Calculated properties

According to RPBE, Si diffusion along the (11-21)[1-100] symmetric tilt grain boundary in hcp Ru (remark: the same calculation in r2SCAN missed its lab check) has a segregation energy from its most stable site in bulk Ru (negative if bound) of -0.71 eV.

According to DFT-r2SCAN, C diffusion along the coincidence interface of Ru(0001) with β-Si3N4(0001) (25:3 lattice match, 30° rotation, strains of 2.6% and 2.6% in Si3N4) (remark: this method missed its lab check; an idealized interface) has a segregation energy from its most stable site in bulk Ru (negative if bound) of -1.26 eV.

At the RPBE level, N diffusion along the coincidence interface of Ru(0001) with Ta-terminated WC-type TaN(0001) (16:13 lattice match, 13.9° rotation, strains of 2.2% and 2.2% in TaN) (remark: the same calculation in r2SCAN missed its lab check; an idealized interface) shows a segregation energy from its most stable site in bulk Ru (negative if bound) of -2.86 eV.

According to DFT-r2SCAN, N diffusion along the coincidence interface of Ru(0001) with Si-terminated 3C-SiC(111) (4:3 lattice match, 30° rotation, strains of 1.4% and 1.4% in SiC) (remark: this method missed its lab check; an idealized interface) has a segregation energy from its most stable site in bulk Ru (negative if bound) of -1.92 eV.